Simulation summary

neutral B atom interacting with a neutral Os atom in vacuum, lowest electronic state found, head-on collision, by centre-of-mass energy; scalar-relativistic r²SCAN (remark: not checked against measurements; lacks spin-orbit coupling, which matters here); r_min at 1 eV 1.352 Å; r_min at 3 eV 1.305 Å; r_min at 10 eV 1.195 Å; r_min at 30 eV 1.037 Å; r_min at 100 eV 0.818 Å; r_min at 300 eV 0.616 Å
neutral Nb atom interacting with a neutral Xe atom in vacuum, lowest electronic state found, head-on collision, by centre-of-mass energy; scalar-relativistic Hartree-Fock (remark: not checked against measurements); r_min at 1 eV 2.624 Å; r_min at 3 eV 2.300 Å; r_min at 10 eV 1.951 Å; r_min at 30 eV 1.630 Å; r_min at 100 eV 1.287 Å; r_min at 300 eV 0.986 Å
neutral Hf atom interacting with a neutral Bi atom in vacuum, lowest electronic state found, head-on collision, by centre-of-mass energy; scalar-relativistic ωB97M-V (remark: not checked against measurements); r_min at 300 eV 1.033 Å; r_min at 1000 eV 0.783 Å; r_min at 3000 eV 0.591 Å
neutral Al atom interacting with a neutral Ti atom in vacuum, lowest electronic state found, head-on collision, by centre-of-mass energy; scalar-relativistic Hartree-Fock (remark: not checked against measurements); r_min at 1 eV 2.151 Å; r_min at 3 eV 1.892 Å; r_min at 10 eV 1.547 Å; r_min at 30 eV 1.225 Å; r_min at 100 eV 0.927 Å; r_min at 300 eV 0.653 Å
neutral Sb atom interacting with a neutral Os atom in vacuum, lowest electronic state found, head-on collision, by centre-of-mass energy; scalar-relativistic LDA (remark: not checked against measurements; lacks spin-orbit coupling, which matters here); r_min at 1 eV 1.858 Å; r_min at 3 eV 1.807 Å; r_min at 10 eV 1.686 Å; r_min at 30 eV 1.505 Å; r_min at 100 eV 1.246 Å
neutral Tc atom interacting with a neutral In atom in vacuum, lowest electronic state found, head-on collision, by centre-of-mass energy; scalar-relativistic ωB97M-V (remark: not checked against measurements); r_min at 1 eV 2.081 Å; r_min at 3 eV 1.958 Å; r_min at 10 eV 1.747 Å; r_min at 30 eV 1.496 Å; r_min at 100 eV 1.199 Å; r_min at 300 eV 0.939 Å
an isolated pair of neutral B and C atoms, lowest electronic state found, head-on collision, by centre-of-mass energy; scalar-relativistic Hartree-Fock (remark: not checked against measurements); r_min at 1 eV 1.079 Å; r_min at 3 eV 1.027 Å; r_min at 10 eV 0.917 Å; r_min at 30 eV 0.748 Å; r_min at 100 eV 0.4967 Å; r_min at 300 eV 0.3164 Å
neutral Li atom interacting with a neutral In atom in vacuum, lowest electronic state found, head-on collision, by centre-of-mass energy; scalar-relativistic PBE0 (remark: not checked against measurements); r_min at 1000 eV 0.330 Å; r_min at 3000 eV 0.1975 Å
neutral Ne atom interacting with a neutral Se atom in vacuum, lowest electronic state found, head-on collision, by centre-of-mass energy; scalar-relativistic CCSD(T) (remark: not checked against measurements); r_min at 1000 eV 0.440 Å; r_min at 3000 eV 0.2888 Å
neutral Ni atom interacting with a neutral Te atom in vacuum, lowest electronic state found, head-on collision, by centre-of-mass energy; scalar-relativistic ωB97M-V (remark: not checked against measurements); r_min at 1 eV 1.801 Å; r_min at 3 eV 1.717 Å; r_min at 10 eV 1.556 Å; r_min at 30 eV 1.351 Å; r_min at 100 eV 1.093 Å; r_min at 300 eV 0.867 Å
neutral Li atom interacting with a neutral I atom in vacuum, lowest electronic state found, head-on collision, by centre-of-mass energy; scalar-relativistic LDA (remark: not checked against measurements); r_min at 1000 eV 0.339 Å; r_min at 3000 eV 0.2059 Å
neutral Ni atom interacting with a neutral As atom in vacuum, lowest electronic state found, head-on collision, by centre-of-mass energy; scalar-relativistic LDA (remark: not checked against measurements); r_min at 1 eV 1.568 Å; r_min at 3 eV 1.512 Å; r_min at 10 eV 1.386 Å; r_min at 30 eV 1.211 Å; r_min at 100 eV 0.988 Å; r_min at 300 eV 0.783 Å